| crystal | space group | case | functional | strain perpendicular to the (0001) plane [%] |
|---|---|---|---|---|
| Fe₂Co₄InSi | R3̄m | (0001) in-plane biaxial strain of +2% | PBE | -1.472 |